Computed values

| Formula | Symmetry | System | Theory | Remark | Empty surface states below conduction bottom [eV] | Tensile surface stress averaged over directions [N/m] |
|---|---|---|---|---|---|---|
| Ag2CuVTe4 | P-42m | (001) surface, ending in half a plane of Cu over 2 Te | r2SCAN+rVV10 | - | 0.15 | 0.1 |
| F1 Nb1 O3 Zn1 | C2/m | (20-1) face, top layer F, then Zn and 2 O | r2SCAN | - | 0.11 | 1.2 |
| Mn1 Nb1 O8 Sn2 | Cmmm | (010) face, top layer 2 O, then MnSn2NbO4 | r2SCAN+U | - | 0.30 | 2.3 |
| Au3F8 | P21/c | (10-1) surface, ending in F over AuF2, F and Au | r2SCAN+rVV10 | - | 0.10 | 0.1 |
| Ba2CuF6 | I4/mmm | (104) surface, ending in 1.5 F (out of CuF6) over Ba, CuF4.5 (out of CuF6) and Ba | r2SCAN | - | 0.39 | 0.0 |
| β-NiB4O7 | - | (010) face, top layer O, then 2 B (out of B2O4), Ni, 4 O (out of B2O4) and 2 O | r2SCAN+U | - | 1.93 | 1.3 |
| Te | R-3 | (11-20) surface, ending in Te over Te and Te | r2SCAN+rVV10 | - | 0.22 | 0.2 |
| Ba3 Fe2 O5 Te1 | P4/mmm | (101) face, top layer half a plane of BaTe, then O | r2SCAN | - | 0.23 | -1.0 |
| B1 F5 Ni1 | C2/c | (010) face, top layer 2 F, then B | r2SCAN+U | - | 0.55 | 0.4 |
| CuSeO4 | P21/m | (10-1) surface, ending in half a plane of Cu over O | r2SCAN | - | 0.14 | -0.4 |
| lanthanum copper oxytelluride | P4/nmm | (001) face, top layer half a plane of Cu, then Te | r2SCAN | - | 0.53 | -1.2 |
| EuCuTeF | P4/nmm | (100) surface, ending in EuCuTeF over EuCuTeF | r2SCAN | - | 0.29 | 0.1 |
| S3 V1 | P21/m | (10-3) face, top layer S (out of VS), then S, S, V (out of VS) and VS | r2SCAN+rVV10 | - | 0.35 | 0.2 |
| P2 S7 U1 | Fddd | (113) face, top layer half a plane of S, then S, half a plane of S and PS | r2SCAN+rVV10 | - | 0.47 | 0.2 |
| BaS2O7 | P-1 | (001) surface, ending in half a plane of Ba over 3 O | r2SCAN | - | 0.14 | 0.1 |
| O7 S1 Te2 | Pmn21 | (110) face, top layer 2 O, then O | r2SCAN+rVV10 | - | 0.25 | 0.2 |
| Ba6 Hf5 S16 | I4/mmm | (001) face, top layer S, then Ba | r2SCAN+rVV10 | - | 0.13 | 0.5 |
| dittmarite-type KNiPO4·H2O | - | (110) face, top layer H, then O and O | r2SCAN+U | - | 0.82 | 0.1 |
| Sr3(BO3)P | P63/mmc | (11-24) surface, ending in O over Sr | r2SCAN | - | 1.18 | -0.2 |
| Zn2MnTa2O8 | C2/c | (010) surface, ending in 2 O over Zn2MnO2 (out of Zn2MnTa2O2), 2 Ta (out of Zn2MnTa2O2) and 4 O | r2SCAN+U | - | 0.82 | 0.8 |
| Pb2ZrTiO6 | R3m | (11-20) surface, ending in O over half a plane of O and Pb2ZrTiO2 | r2SCAN | - | 0.20 | 1.0 |
| Mn1 O7 P2 Rb1 | P21/c | (110) face, top layer O, then half a plane of Rb2O2 and Rb | r2SCAN+U | - | 0.58 | 1.7 |
| As1 Er1 Te1 | Pnma | (001) face, top layer Er, then Te | r2SCAN | 4f levels left out | 0.13 | 0.1 |
| C14H28Cu2O20 | P-1 | (011) face, top layer H (out of H3O2), then half a plane of O, 2 H (out of H4O), H, H2O (out of H4O), half a plane of O, CuO, O, H, H2O2 (out of H3O2) and H | r2SCAN+rVV10 | - | 0.15 | 0.2 |